First-principles data

ordered W0.5Mo0.5O3, 2D form, biaxial in-plane strain ε = +1.5%; rVV10 (remark: doubtful); valence band maximum below the vacuum level 8.94 eV
CdSn3O4, 2D form; PW91 (remark: doubtful); valence band maximum below the vacuum level 4.54 eV
TiSnTeSSe2, sheet, +2% biaxial strain in its plane; DFT (PBEsol); valence band maximum below the vacuum level 5.64 eV
germanium(II) sulfide (GeS), 2D form; r2SCAN meta-GGA; valence band maximum below the vacuum level 5.30 eV
Ga3TeSeS, sheet; HSE06@PBE; valence band maximum below the vacuum level 6.06 eV
ordered W0.5Mo0.5Se2, 2D form, uniaxial strain of +2.25% in the sheet plane, transverse to the shortest primitive vector; WC; valence band maximum below the vacuum level 5.30 eV
WMoS4, sheet; DFT (PBEsol); valence band maximum below the vacuum level 5.69 eV
ordered In0.5Ga0.5S0.5Se0.5, 2D form, biaxial in-plane strain ε = +0.5%; r2SCAN meta-GGA; valence band maximum below the vacuum level 6.21 eV
tungsten(IV) sulfide (WS2), 2D form, biaxial in-plane strain ε = +1.6%; DFT (PBE); valence band maximum below the vacuum level 5.64 eV
Hf2ZrS2Se4, 2D form, biaxial in-plane strain ε = +1%; HSE06@PBE; valence band maximum below the vacuum level 6.28 eV
tungsten(IV) telluride (WTe2), 2D form; WC; valence band maximum below the vacuum level 4.83 eV
ordered InSe0.5S0.5, 2D form; PBE+D3(BJ) (remark: doubtful); valence band maximum below the vacuum level 6.31 eV
indium(II) telluride (InTe), 2D form, lattice fixed to that of InSe; DFT (PBE); valence band maximum below the vacuum level 4.96 eV
bismuth(III) chloride (BiCl3), 2D form, lattice fixed to that of YCl3; DFT-LDA; valence band maximum below the vacuum level 7.72 eV
tin(II) sulfate (SnSO4), 2D form; HSE06@PBE; valence band maximum below the vacuum level 8.73 eV
In3GaTe4, sheet, on the lattice of In3GaSe4; DFT (PBE) (remark: doubtful); valence band maximum below the vacuum level 4.77 eV
ordered In0.5Ga0.5S, 2D form, -0.5% uniaxial strain along the shortest lattice vector; DFT (PBE); valence band maximum below the vacuum level 6.31 eV
ordered GeS1.5Se0.5, 2D form; HSE06@PBE (remark: doubtful); valence band maximum below the vacuum level 6.58 eV
Sb2SeTe2, 2D form, biaxial in-plane strain ε = +0.75%; DFT-LDA (remark: doubtful); valence band maximum below the vacuum level 5.62 eV
germanium(II) telluride (GeTe), 2D form; PBE+SOC; valence band maximum below the vacuum level 4.19 eV
MoSeTe, sheet, +3% biaxial strain in its plane; DFT (PBEsol) (remark: doubtful); valence band maximum below the vacuum level 5.54 eV
SnGe5Te3Se3, sheet; DFT (PBEsol) (remark: doubtful); valence band maximum below the vacuum level 4.26 eV
WSeTe, 2D form, biaxial in-plane strain ε = +2.4%; r2SCAN meta-GGA (remark: doubtful); valence band maximum below the vacuum level 5.49 eV
ordered Sn0.5Ge0.5Se0.5Te0.5, 2D form; DFT-LDA (remark: doubtful); valence band maximum below the vacuum level 4.95 eV
ordered Sn0.5Ge0.5Sb2Se2Te2, 2D form; DFT (PBEsol) (remark: doubtful); valence band maximum below the vacuum level 4.86 eV
ordered W0.5Mo0.5SSe, 2D form, biaxial in-plane strain ε = -0.8%; DFT (PBE); valence band maximum below the vacuum level 5.44 eV
bismuth(III) oxyiodide (BiOI), 2D form, +3% uniaxial strain along the shortest lattice vector; RPBE; valence band maximum below the vacuum level 6.09 eV
InGa5Te6, sheet, -2.4% biaxial strain in its plane; r2SCAN meta-GGA; valence band maximum below the vacuum level 5.08 eV
ordered Sn0.5Ge0.5Bi2Te4, 2D form, ε_yy = +2%, other strain components zero, y in-plane and ⊥ shortest lattice vector; DFT-LDA (remark: doubtful); valence band maximum below the vacuum level 5.38 eV
Cu2MnBr6, 2D form; DFT (PBEsol); valence band maximum below the vacuum level 5.76 eV
Sb2SSeI2, 2D form, biaxial in-plane strain ε = +3%; PBE+D3(BJ); valence band maximum below the vacuum level 6.08 eV
stannic sulfide (SnS2), 2D form, lattice fixed to that of PtS2; DFT (PBE); valence band maximum below the vacuum level 6.50 eV